Simulation summary

[PBE] cubic Mg in No. 225, (001) slab, slab thickness = 6.8 Å: surface energy = 0.71 J/m²; vs experiment: Mg (P63/mmc): mean surface energy = 0.79 J/m²
[PET-OMat-S (machine-learned potential)] V4GaS8 in F-43m, (001) surface, 9.6 Å film: surface energy = 0.28 J/m²
[RPBE] Mg2AuCd in Fm-3m, (110) surface, 7.1 Å film (remark: doubtful: it includes the strain energy of another functional's geometry): surface energy = 0.45 J/m²
[PET-MAD-S 1.6 (machine-learned potential)] monoclinic TaReSi₄ in No. 12, (100) slab, slab thickness = 11.9 Å: surface energy = 1.72 J/m²